Calculated properties

Formula  Symmetry  Functional  Orientationally averaged effective hole mass (harmonic average) [mₑ]
Sc4InN5  R-3m  DFT-r2SCAN  0.400